formula, symmetry, case, functional, remark, calculated band gap [eV]
Cu3Au-type TiIr3(311) surface, -, 5.8-Å-thick slab, vdW-DF-C09, -, 0.0
ordered Cd0.2Hg0.8S0.4Se0.6, "I-4m2, No. 119", -, MN15, -, 1.1
InTaO3(110) surface, "C2/m, No. 12", 12.5-Å-thick slab, HISS, -, 2.5
Pt4Cu5Ge, P-1, -, r²SCAN, -, 0.0
ZnNa2SiSe4, "Fmm2, No. 42", -, GGA-PBEsol, -, 0.9
Nb4MoGe3, I4/mcm, "(101) surface, 4.5 Å film", HSE, -, 0.0
BaPtZn(11-20) surface, "P-6m2, No. 187", 13.2-Å-thick slab, HSE, -, 0.0
ordered Cd0.8Zn0.2S0.8Se0.2(010) surface, "Imm2, No. 44", 8.1-Å-thick slab, HSE, -, 2.5
TiSn4Se10, "C2/m, No. 12", -, HISS, -, 1.0
Ti2V2GaS8, Imm2, "(110) surface, 9.7 Å film", HISS, doubtful, 1.3
Ta7Mo(11-20) surface, "R-3m, No. 166", 6.9-Å-thick slab, HSE, -, 0.0
Sc2CS, R-3m, -, r²SCAN, -, 0.0
MnGa2O4, Fd-3m, -, BEEF-vdW, not the ground state, 0.6
ordered BAl1.5In1.5Sb2As2, "C2, No. 5", -, PBEsol+D3(BJ), -, 0.0
Ta3Mo, -, "thin (100)-oriented layer, approx. thickness: 9 Å, orientation: {110} (parent cubic basis)", GGA-PBEsol, -, 0.0
SrIrSi(100) surface, "P4/nmm, No. 129", 6.1-Å-thick slab, HSE, -, 0.0
Cs2MgBr4(100) surface, "I4/mmm, No. 139", 13.4-Å-thick slab, HSE, -, 4.4
Ti2WP2, "P4/mbm, No. 127", -, MS2, -, 0.0
Pb4AsI5, C2/m, -, BLYP, -, 0.9
MgCd2Y3Au2Ag, "Amm2, No. 38", -, HSEsol+SOC, -, 0.0
Ta3Nb2Fe(100) surface, "Cmmm, No. 65", 9.0-Å-thick slab, HSEsol, -, 0.0
YGeBi(001) surface, "Cmcm, No. 63", 8.3-Å-thick slab, HSE, -, 0.0
WCo4Al, "P-3m1, No. 164", -, HISS, -, 0.0
BaYNO(110) surface, "Pca2_1, No. 29", 10.9-Å-thick slab, GGA-PBEsol, -, 1.2